DFT results

Within B3LYP-D4/C-PCM with 12 explicit outer waters, aqueous [Mn(C2H8N2)(OH)(H2O)3]⁺ (octahedral, sextet, ligand bound by 2 amine N; ligand, in any protonation state: ethylenediamine) is found to have a mean bond length from Mn to the ligand's amine N of 2.289 Å, a mean bond length from Mn to hydroxide of 2.121 Å, a mean bond length from Mn to water of 2.274 Å, a number of hydrogen bonds donated to the outer waters of 9 and a number of hydrogen bonds accepted from the outer waters of 2.